First-principles data

Calculations on Cu1 Mg4 Rh3 (space group No. 139) with SevenNet-0 (machine-learned potential) yield a shear modulus (Hill average) of 34.37 GPa, a Young's modulus (Hill average) of 93.24 GPa, an elastic constant C11 of 172.9 GPa, an elastic constant C12 of 51.99 GPa, an elastic constant C13 of 99.70 GPa and an elastic constant C33 of 123.9 GPa. With HSEsol, we obtain for the (101) facet of In2 Ir1 (space group No. 140) (12.8 Å film) a computed band gap of 0.00 eV.